First-principles data

Calculations on W2S3Se [R3m] (R3m order with 5% unlike pairs) with LDA (remark: doubtful: it includes the strain energy of another functional's geometry) yield a formation energy of -0.94 eV/atom. With rev-vdW-DF2, we obtain for S1 Te7 V2 W2 [P3m1] a formation energy of -0.26 eV/atom. Calculations on Ac1 Ag1 O6 S1 [P312] with MACE-MPA-0 (machine-learned potential) yield a formation energy of -1.49 eV/atom. With BLYP, we obtain for Ag4 Al1 Mg3 [I4/mmm] (remark: doubtful: it includes the strain energy of another functional's geometry) a formation energy of -0.25 eV/atom. With MACE-MPA-0 (machine-learned potential), we obtain for As1 Ga1 H1 Na1 [P6_3mc] a formation energy of -0.37 eV/atom. Calculations on HfV5Cr2 [I4/mmm] with HSE06 yield a formation energy of 0.49 eV/atom. Calculations on NpS2 [P4/nmm] with r2SCAN yield a formation energy of -1.78 eV/atom. With LDA, we obtain for Ag2 Cu1 Ru2 [I4/mmm] (remark: doubtful: it includes the strain energy of another functional's geometry) a formation energy of 0.26 eV/atom. Calculations on Ni5PbGe [P4/mmm] with HSE06 yield a formation energy of -0.05 eV/atom. Calculations on Ag2 Li1 Pd4 [Immm] with r2SCAN yield a formation energy of -0.15 eV/atom. Calculations on Cu2AlBS4 [Aem2] with r2SCAN yield a formation energy of -0.67 eV/atom. Calculations on Hf2TaTiO8 [C222] with LAK (remark: doubtful: it includes the strain energy of another functional's geometry) yield a formation energy of -3.58 eV/atom. Calculations on Ag4 Al1 Sc5 [P4/mmm] with LDA yield a formation energy of -0.36 eV/atom. With optB88-vdW, we obtain for Ir5 Si3 [Cmmm] (remark: doubtful: it includes the strain energy of another functional's geometry) a formation energy of -0.33 eV/atom. With r2SCAN+rVV10, we obtain for Mn4C [Pm-3m] a formation energy of 0.03 eV/atom. Calculations on Ba1 Pt4 Sm1 [F-43m] with PBEsol yield a formation energy of -0.84 eV/atom.